Simulation summary

alpha-quartz silica, Sn-H pair (Sn_Si–Hᵢ), charge 0, spin 1/2, about C1 symmetry, nucleus: H with 1 O at 0.97 Å, part of the defect, 2.72 Å from the atom with the most spin; HSE06; eigenvalue of A(¹H) closest to zero: -0.79 MHz; ¹H principal hyperfine coupling constant (intermediate in magnitude): -1.93 MHz; largest-magnitude principal value of the ¹H hyperfine tensor: 3.48 MHz